First-principles data

Calculations on GaVO4 (space group Cmcm) with DFT (PBEsol) yield a speed of sound (shear waves, polycrystal) of 3.613 km s⁻¹ and a Debye characteristic temperature from elastic data of 529.5 K. With hybrid DFT (HSE06), we obtain for monoclinic Mg2Ge2PSb3 (space group C2) a speed of sound (shear waves, polycrystal) of 2.368 km s⁻¹ and a Debye characteristic temperature from elastic data of 257.1 K.